compound, case, theory, remark, result
clean (0001) surface of ruthenium, "reaction Ru(tmm)(CO)3 → Ru(tmm)(CO)2* + CO* (Ru(tmm)(CO)3 = tricarbonyl(trimethylenemethane)ruthenium) at a full inhibitor layer of HCOOH (bound by HCOOH → CHO2* + ½ H2; 7.6 per nm²), less one molecule per cell,, in-plane cell area 1.57 nm², pressure of the gas 10 Pa", transition-state theory on r²SCAN+rVV10, "not checked against measurements; from a constrained structure, not a true saddle; the inhibitors move aside, over an unknown barrier; the top may be a constrained point on the way into the layer; with estimated vibrations", "Arrhenius activation energy referenced to the adsorbed state at 250 °C 0.90 eV; log10 of the attempt frequency for reaction from the adsorbed state in s⁻¹ at 250 °C 12.7; log k (base 10, k in s⁻¹) for the surface reaction from the adsorbed state at 250 °C 4.0; log10 of the reverse rate constant in s⁻¹ at 250 °C 7.4; log10 of the gross forward rate per site in s⁻¹ at 250 °C, not corrected for the reverse reaction -1.7"
a shorted capacitor of polar (Pca21) Hf0.5Zr0.5O2 (001) between Mo(110) electrodes, "8 cation planes thick, ordered alloy, bcc Mo strained to fit the film, abrupt single-domain model, polarization counted from cubic fluorite, with 1/2 F added for each outermost cation at its top interface", r²SCAN+rVV10, not checked against measurements, "up-minus-down polarization difference in n-type SBH, averaged over both electrodes 0.25 eV; ΔE (Pup state minus P_down state) -0.14 J m⁻²; VTE at which both polarities are equally favorable in energy (first-order estimate) 0.12 V"